Simulation summary

PBEsol gives InGa5AlSb7 [#160] a bulk modulus of 50 GPa.
M06-SX gives Ba2MgCrO6 [#225] a calculated minimum direct band gap of 1.954 eV.
HSE06 gives NbCr2C2 [#166] a lowest zone-centre optic mode frequency (negative when imaginary) of 120.9 cm-1.
PBEsol predicts that GaB2N2P [#119] (remark: without LO-TO splitting) has a highest phonon wavenumber at q = 0 (without LO–TO splitting) of 926 cm-1.